Computed values

PdLaGe2Si (I4mm, #107), -1% biaxial strain in the (100) plane
functional: MACE-MPA-0 (machine-learned potential)
elastic strain energy: 1.840 meV/atom
mean in-plane stress σ_∥ (positive = tensile): -1.502 GPa

Ga2In3P4Sb (Cm, #8)
functional: N12
electron effective mass: 0.07 m₀

Cu2NiPt (I-4m2, #119)
functional: DFT (r2SCAN)
ρ × λ parallel to the c axis: 13.48 10⁻¹⁶ Ω m²
energy relative to the P4/mmm phase: 0.72 meV/atom

Li2NaSe2S7 (Imm2, #44)
functional: DFT (r2SCAN)
average volume per atom: 21.8 Å³/atom

Al2Co2Si (P-3m1, #164), +2% uniaxial strain along [0001]
functional: DFT-PBEsol
remark: without LO-TO splitting
highest optical phonon frequency at Γ: 390 cm⁻¹

CaZnGe (P63/mmc)
functional: HISS
lowest ω_opt(Γ) (< 0 if imaginary): 75.59 cm⁻¹

PdPtSi (F-43m, #216)
functional: PET-OMAD-S (machine-learned potential)
E_f: -0.75 eV atom⁻¹

ordered CdS0.4Se0.6 (R3m, #160)
functional: vdW-DF2
average volume per atom: 30.5 Å³/atom

SrS3 (Pc, #7)
functional: DFT-PBEsol
direction-averaged hole mass m_h (harmonic mean): 0.871 m₀
polycrystalline shear modulus in the Voigt-Reuss-Hill approximation: 13.32 GPa
Hill-averaged Young's modulus: 35.54 GPa
max. Γ phonon freq. (computed cell): 463.7 cm⁻¹
ν (Hill average): 0.334
longitudinal sound velocity v_l (polycrystalline): 4.095 km/s

InCd2AgS4 (I-42m, #121)
functional: hybrid DFT (HSE06)
remark: without LO-TO splitting
highest optical phonon frequency at Γ: 318 cm⁻¹

TiO2 (Pna2_1, #33), +1% uniaxial strain along [010]
functional: LDA+U
elastic strain energy: 0.233 meV/atom
uniaxial stress σ (positive in tension): 0.309 GPa

ZnCd3HgTe5 (R3m, #160)
functional: PET-OMat-S (machine-learned potential)
lowest ω_opt(Γ) (< 0 if imaginary): 19.47 cm⁻¹
lattice thermal conductivity at 300 K, averaged over x, y and z: 1.675 W m⁻¹ K⁻¹
phonon thermal conductivity κ_ph in the plane normal to c at 300 K: 1.863 W m⁻¹ K⁻¹
Tr(κ_L)/3 at 300 K with zero isotopic mass variance: 1.689 W m⁻¹ K⁻¹